Calculated properties

WSe$_2$ (P6$_3$/mmc, hexagonal) was studied in r²SCAN, where its r2SCAN electron-phonon coupling constant λ at a doping of 0.1 holes per atom equals 0.75, its logarithmic average frequency of the Eliashberg function α²F(ω) from r2SCAN with 0.1 doped holes per atom equals 11.4 meV, its r2SCAN superconducting transition temperature from anisotropic theory with 0.1 holes per atom equals 6.8 K and its r2SCAN T$_c$ for p-type doping of 0.1 holes per atom equals 5.2 K. Within phonons alone in r2SCAN, at 300 K, Zr$_4$C$_3$O (Pm$\bar{3}$m, cubic) (spin-orbit: if heavy) is found to have an electron-phonon resistivity ρ$_e$-ph at T = 300 K of 20.36 μΩ·cm and an electronic mean free path ℓ at T = 300 K from r²SCAN, with any spin–orbit coupling correction included of 7.6 nm.